Computed values

Mo2C (Pbcn), S trapped at a vacancy of C, S next to 6 Mo, including the vacancy's formation, S taken from H2S with release of H2, removed C referred to the pure element / r2SCAN+rVV10 on rescaled r2SCAN geometries (remark: not checked against measurements) / solution energy (without zero-point energy): 2.01 eV / solution energy (with zero-point energy from r2SCAN): 1.95 eV
amorphous Ta50N32O18 with one added Zr atom, optimized from starting points in the largest free-volume pockets, avg. over sites / RPBE on r2SCAN geometries (remark: not checked against measurements; a learned potential made the glass; an estimate, as the glass settled further at some sites) / solution energy (against bulk Zr): -0.84 eV
amorphous ZrO2 with one added Y atom, +3 charge state, Fermi level at the middle of the gap, averaged over supercells using the most stable site in each / r2SCAN+rVV10 on r2SCAN geometries (remark: not checked against measurements; a learned potential made the glass) / solution energy (against bulk Y): -6.64 eV / solution energy (against a free Y atom): -10.98 eV
hexagonal niobium mononitride (#187), Ge at the Nb position, Δμ_i ≤ 0 and vacancy E_f ≥ 0 as the only bounds on the rich limits, no limits from other compounds / r2SCAN (remark: not checked against measurements) / solution energy (Nb-rich, Ge from bulk Ge): 4.96 eV / solution energy (N-rich, Ge from bulk Ge): 2.31 eV
trigonal tantalum hemicarbide (#164), Cd at the Ta position, Δμ_i ≤ 0 and vacancy E_f ≥ 0 as the only bounds on the rich limits, no limits from other compounds / optB86b-vdW on r2SCAN geometries (remark: not checked against measurements) / solution energy (Ta-rich, Cd from bulk Cd): 3.69 eV / solution energy (C-rich, Cd from bulk Cd): 2.69 eV
isolated Ni atom dissolved in a-SiOC (9% C, no H), +1 charge state, Fermi level at the middle of the gap, averaged over supercells using the most stable site in each / PBEsol on r2SCAN geometries (remark: not checked against measurements; the glass is a bond-switching model) / solution energy (against bulk Ni): 2.86 eV / solution energy (against a free Ni atom): -2.60 eV
cubic titanium mononitride (#225), interstitial Nb atom / r2SCAN (remark: not checked against measurements; it pushes an atom of Ti off its site) / solution energy (against bulk Nb): 10.40 eV
an extra Au atom in hydrogenated amorphous silicon nitride (SiN:H) with 20% H, charge -1, Fermi level at mid-gap, mean over cells' lowest sites / r2SCAN+rVV10 on r2SCAN geometries (remark: not checked against measurements; the glass is a bond-switching model) / solution energy (against bulk Au): 1.28 eV / solution energy (against a free Au atom): -2.54 eV
cubic AlOs (#221), interstitial Ar atom, energetically preferred site, Ar surrounded by 4 Al and 2 Os, off-site Os host atoms, with respect to gas-phase Ar / RPBE on rescaled r2SCAN geometries (remark: not checked against measurements; the small cell strains the interstitial, raising its energy) / solution energy (without zero-point energy): 12.38 eV / solution energy (with zero-point energy from r2SCAN): 12.43 eV
VN (P-6m2), Ag on V's site, rich limits set by the pure elements or spontaneous vacancies, ignoring other compounds / PBEsol on r2SCAN geometries (remark: not checked against measurements) / solution energy (V-rich, Ag from bulk Ag): 6.82 eV / solution energy (N-rich, Ag from bulk Ag): 4.06 eV
amorphous SrTiO3 with one added Mo atom, +2 charge state, Fermi level at the middle of the gap, averaged over supercells using the most stable site in each / HSE06 on r2SCAN geometries (remark: not checked against measurements; a learned potential made the glass; charge or spin leaves the guest in some cells) / solution energy (against a free Mo atom): -4.90 eV
IrSi (Pnma), Sb on Ir's site, rich limits set by the pure elements or spontaneous vacancies, ignoring other compounds / r2SCAN (remark: not checked against measurements) / solution energy (Ir-rich, Sb from bulk Sb): 3.16 eV / solution energy (Si-rich, Sb from bulk Sb): 1.70 eV
cubic nickel monoaluminide (#221), vanadium at the Ni position / r2SCAN (remark: not checked against measurements) / solution energy (against bulk V and bulk Ni): 1.42 eV
amorphous Al3O3N with one added W atom, +2 charge state, Fermi level at the middle of the gap, averaged over supercells using the most stable site in each / PBEsol on r2SCAN geometries (remark: not checked against measurements; a learned potential made the glass; the glass settled further in some cells) / solution energy (against bulk W): 4.84 eV / solution energy (against a free W atom): -4.31 eV
Ni2Si (Pnma), interstitial Ag / RPBE on r2SCAN geometries (remark: not checked against measurements; the whole cell distorts, so it may depend on the cell's size; it pushes an atom of Ni off its site) / solution energy (against bulk Ag): 4.27 eV
extra silver atom in organosilicate glass (SiCOH) in which every Si bears one methyl group, for q = 0, averaged over cells with only the lowest-energy site of each counted / r2SCAN+rVV10 on r2SCAN geometries (remark: not checked against measurements; the glass is a bond-switching model) / solution energy (against bulk Ag): 2.62 eV / solution energy (against a free Ag atom): -0.55 eV
cubic tungsten mononitride (#221), Hf at the W position / PBEsol on r2SCAN geometries (remark: not checked against measurements) / solution energy (against bulk Hf and bulk W): -0.90 eV
amorphous Na2Si2O5, one triplet O2 molecule, at one cell's lowest site, centred 2.54 Å from the nearest atom of the undisturbed glass, closest contact O to Na 2.42 Å / r2SCAN+rVV10 (remark: not checked against measurements; a learned potential made the glass; the search can miss sites where the gas takes an electron or reacts) / solution energy (from the free gas, negative if bound): -0.15 eV / zero-point correction to the solution energy: 0.04 eV
hexagonal tantalum disilicide (#180), Nb at the Si position, Δμ_i ≤ 0 and vacancy E_f ≥ 0 as the only bounds on the rich limits, no limits from other compounds / r2SCAN (remark: not checked against measurements) / solution energy (Ta-rich, Nb from bulk Nb): 1.35 eV / solution energy (Si-rich, Nb from bulk Nb): 2.04 eV
cubic rhodium aluminide (#221), Li at the Al position / r2SCAN (remark: not checked against measurements; may not be converged with the cell's size) / solution energy (against bulk Li and bulk Al): 0.51 eV
an extra Ag atom in amorphous SiOCN with 11% H, charge +1, Fermi level at mid-gap, mean over cells' lowest sites / DD-PBE0 on r2SCAN geometries (remark: not checked against measurements; the glass is a bond-switching model) / solution energy (against a free Ag atom): -0.82 eV
Ni2Al3 (P-3m1), interstitial I, most stable site, I taken from I2 gas / r2SCAN+rVV10 on rescaled r2SCAN geometries (remark: not checked against measurements; the lowest interstitial has a host atom off its site, which may take a high barrier to reach; in the undisturbed crystal it would dissolve less, bind to vacancies much more strongly and perhaps move faster) / solution energy (without zero-point energy): 4.13 eV / solution energy (with zero-point energy from r2SCAN): 4.15 eV
cubic trimolybdenum silicide (#223), Be at the Si position / optB86b-vdW on r2SCAN geometries (remark: not checked against measurements) / solution energy (against bulk Be and bulk Si): 0.88 eV
vitreous MgAl2O4, one H2O molecule, site of lowest insertion energy in one supercell, nearest atom of the unperturbed glass 1.96 Å from its center, tightest contact H–O 1.49 Å / PBE0-D3(BJ) on r2SCAN+rVV10 geometries (remark: not checked against measurements; a learned potential made the glass; for the intact gas, which may also react with the glass) / solution energy (from the free gas, negative if bound): -0.44 eV
amorphous As2Se3 with one added Mo atom, +3 charge state, Fermi level at the middle of the gap, averaged over supercells using the most stable site in each / r2SCAN (remark: not checked against measurements; a learned potential made the glass; the guest binds to a flaw of the glass in some cells) / solution energy (against bulk Mo): 1.40 eV / solution energy (against a free Mo atom): -4.22 eV
amorphous Y2Si2O7 with one added Ni atom, for q = 0, averaged over cells with only the lowest-energy site of each counted / PBEsol on r2SCAN geometries (remark: not checked against measurements; a learned potential made the glass; the glass settled further in some cells) / solution energy (against bulk Ni): 1.95 eV / solution energy (against a free Ni atom): -3.51 eV
extra Ni atom in porous organosilicate dielectric (SiCOH) with 2 CH3 : 3 Si, -1 charge state, Fermi level at the middle of the gap, averaged over supercells using the most stable site in each / HSE06 on r2SCAN geometries (remark: not checked against measurements; the glass is a bond-switching model) / solution energy (against a free Ni atom): 1.20 eV
an extra Rh atom in hydrogenated amorphous silicon, with 10% H, charge +1, Fermi level at mid-gap, mean over cells' lowest sites / DD-PBE0 on r2SCAN geometries (remark: not checked against measurements; a learned potential made the glass; the glass settled further in some cells) / solution energy (against a free Rh atom): -6.67 eV
cubic nickel disilicide (#225), Cd at the Ni position / r2SCAN (remark: not checked against measurements) / solution energy (against bulk Cd and bulk Ni): 5.41 eV
hexagonal niobium diboride (#191), Al at the B position / RPBE on r2SCAN geometries (remark: not checked against measurements) / solution energy (against bulk Al and bulk B): 3.65 eV
cubic trinickel silicide (#221), La at the Si position, Δμ_i ≤ 0 and vacancy E_f ≥ 0 as the only bounds on the rich limits, no limits from other compounds / PBEsol on r2SCAN geometries (remark: not checked against measurements) / solution energy (Ni-rich, La from bulk La): 1.29 eV / solution energy (Si-rich, La from bulk La): 3.41 eV
single added Ir atom in borophosphosilicate glass of composition B:P:Si = 3:2:14, -1 charge state, Fermi level at the middle of the gap, averaged over supercells using the most stable site in each / HSE06 on r2SCAN geometries (remark: not checked against measurements; the glass is a bond-switching model) / solution energy (against a free Ir atom): -1.09 eV